Simulation summary

Re2STe3 [P3m1] by rSCAN -> density of states within about 0.2 eV of the Fermi energy 0.958 states/eV per atom
Ga2NSb [R3m] by GGA-PBE -> density of states within about 0.2 eV of the Fermi energy 0.323 states/eV per atom, mean Fermi velocity ⟨v_F⟩ 5.353 10⁵ m/s